DFT results

Within r2SCAN on HSE06 geometries, the As(Si)–Zn(Si) complex in diamond cubic silicon in Fd-3m, No. 227 (charge +1, spin 1, about C3v symmetry, nucleus: Si with 4 Si at 2.35 to 2.36 Å, 7.7 Å from the atom with the most spin, mean of 6 alike) (remark: the ground state is unsure; probably depends on the cell's size; the isotropic part lacks core polarization) is found to have an isotropic ²⁹Si hyperfine coupling a of -2.14 MHz and an axial ²⁹Si hyperfine coupling b (A∥ = a + 2b) of -1.11 MHz.